DFT results

Formula  Space group  Case  Theory  Result
Au2Cu  I4/mmm  Pd_Au center, substitution level 1/18  r2SCAN+rVV10  energy of substitution -0.43 eV
SrIrSi  P213  Ge_Si center, substitution level 1/8  r²SCAN  unit-cell parameter a 6.495 Å; average distance from the impurity site to the 3 nearest atoms 2.415 Å; volume change per atom 0.686 %